Within HSE06@PBE, H₄PF (P6₃mc, #186) is found to have a calculated direct band gap of 7.421 eV.

SnGeSi₂O₈ (Pmmm, #47) (+1% [010] uniaxial strain) was studied in PBEsol, where its calculated direct band gap equals 2.224 eV.

LaCuAsCl (R3m, #160) was studied in PBEsol0, where its calculated direct band gap equals 3.498 eV.

Within LDA, Sr₂TiSnO₆ (P4/mmm, #123) is found to have a calculated direct band gap of 3.060 eV.